DFT results

In2GaN3 in No. 156, neutral gallium-site vacancy (site 2 of 2), supercell size: 36 atoms
functional: GGA-PBEsol
mean outward shift of the defect site's first shell of neighbours: 0.509 Å
largest shift of a host atom: 0.639 Å

MgZnAl4O8 in F-43m, neutral Al vacancy, 28-atom cell
functional: GGA-PBEsol
mean outward shift of the defect site's first shell of neighbours: 0.193 Å
largest shift of a host atom: 0.225 Å

TiNbO4 in No. 51, neutral titanium-site vacancy, supercell size: 24 atoms
functional: r²SCAN
mean outward shift of the defect site's first shell of neighbours: 0.197 Å
largest shift of a host atom: 0.476 Å

HgCdSeTe in No. 160, neutral selenium-on-tellurium antisite, supercell size: 28 atoms
functional: GGA-PBE
mean outward shift of the defect site's first shell of neighbours: -0.121 Å
largest shift of a host atom: 0.147 Å

Hf2AlTiC4 in No. 47, neutral hafnium-site vacancy, supercell size: 32 atoms
functional: LDA
mean outward shift of the defect site's first shell of neighbours: 0.060 Å
largest shift of a host atom: 0.075 Å

NbVO5 in No. 1, neutral oxygen-site vacancy (next to 2 Nb and 1 V), supercell size: 28 atoms
functional: GGA-PBE
mean outward shift of the defect site's first shell of neighbours: -0.006 Å
largest shift of a host atom: 2.467 Å

WIrO6 in No. 123, neutral tungsten-on-iridium antisite, supercell size: 32 atoms
functional: r²SCAN
mean outward shift of the defect site's first shell of neighbours: 0.002 Å
largest shift of a host atom: 0.026 Å

alpha-Ga2O3 in R-3c, neutral Ga vacancy, 40-atom cell
functional: LDA
mean outward shift of the defect site's first shell of neighbours: 0.148 Å
largest shift of a host atom: 0.234 Å

ordered Si0.75Sn0.25 in No. 115, neutral silicon-on-tin antisite, +1.6% biaxial strain in the (001) plane, 32-atom supercell
functional: GGA-PBE
mean outward shift of the defect site's first shell of neighbours: -0.180 Å
largest shift of a host atom: 0.180 Å

hP12-WB2 in No. 194, neutral boron-site vacancy (site 1 of 3), supercell size: 48 atoms
functional: r²SCAN
mean outward shift of the defect site's first shell of neighbours: 0.006 Å
largest shift of a host atom: 0.067 Å

Nowotny–Juza LiZnP, neutral lithium-site vacancy, supercell size: 24 atoms
functional: GGA-PBEsol
mean outward shift of the defect site's first shell of neighbours: -0.021 Å
largest shift of a host atom: 0.059 Å

PbGeC2 in No. 115, neutral carbon-site vacancy, supercell size: 32 atoms
functional: GGA-PBEsol
mean outward shift of the defect site's first shell of neighbours: -0.066 Å
largest shift of a host atom: 0.215 Å

SnNbVS6 in No. 8, neutral sulfur-site vacancy (next to 2 Nb and 1 Sn), supercell size: 27 atoms
functional: PBE+D3(BJ)
mean outward shift of the defect site's first shell of neighbours: 0.281 Å
largest shift of a host atom: 0.334 Å

NbMo in No. 35, neutral niobium-site vacancy (site 3 of 3), supercell size: 24 atoms
functional: r²SCAN
mean outward shift of the defect site's first shell of neighbours: -0.030 Å
largest shift of a host atom: 0.065 Å

ordered Si0.75Ge0.25O2 in No. 65, neutral silicon-site vacancy (site 1 of 2), supercell size: 24 atoms
functional: r²SCAN
mean outward shift of the defect site's first shell of neighbours: 0.123 Å
largest shift of a host atom: 0.166 Å

Sc3AlN4 in R-3m, neutral Sc vacancy (site 1 of 2), 32-atom cell
functional: r²SCAN
mean outward shift of the defect site's first shell of neighbours: 0.111 Å
largest shift of a host atom: 0.112 Å

CaMgRb2F6 in No. 225, neutral fluorine-site vacancy, supercell size: 30 atoms
functional: GGA-PBE
mean outward shift of the defect site's first shell of neighbours: 0.024 Å
largest shift of a host atom: 0.042 Å

ordered Ge2.5Si0.5N4 in No. 216, neutral silicon-on-germanium antisite (4-fold site), supercell size: 28 atoms
functional: GGA-PBE
mean outward shift of the defect site's first shell of neighbours: -0.081 Å
largest shift of a host atom: 0.081 Å

PtPdSe2S2 in No. 2, neutral platinum-on-selenium antisite (next to 2 Pd and 1 Se), supercell size: 24 atoms
functional: rev-vdW-DF2
mean outward shift of the defect site's first shell of neighbours: -0.118 Å
largest shift of a host atom: 0.220 Å

Ga3BP3Sb in P3m1, neutral P-on-Ga antisite (site 2 of 3), 32-atom cell
functional: GGA-PBEsol
mean outward shift of the defect site's first shell of neighbours: -0.042 Å
largest shift of a host atom: 0.170 Å

Sc2GaAlS6 in No. 146, neutral scandium-site vacancy (site 2 of 2), supercell size: 30 atoms
functional: GGA-PBEsol
mean outward shift of the defect site's first shell of neighbours: -0.048 Å
largest shift of a host atom: 0.253 Å

In4AsSb2P in Pm, neutral In vacancy (next to 1 P and 3 Sb), 32-atom cell
functional: GGA-PBE
mean outward shift of the defect site's first shell of neighbours: -0.433 Å
largest shift of a host atom: 0.729 Å

TaNbC in No. 10, neutral carbon-site vacancy (next to 3 Nb and 3 Ta), supercell size: 24 atoms
functional: GGA-PBE
mean outward shift of the defect site's first shell of neighbours: 0.039 Å
largest shift of a host atom: 0.109 Å

GeSiCSn in No. 160, neutral germanium-on-silicon antisite, 28-atom supercell, -2% in-plane biaxial strain, (0001)-oriented in the ordered crystal's frame
functional: GGA-PBE
mean outward shift of the defect site's first shell of neighbours: 0.057 Å
largest shift of a host atom: 0.065 Å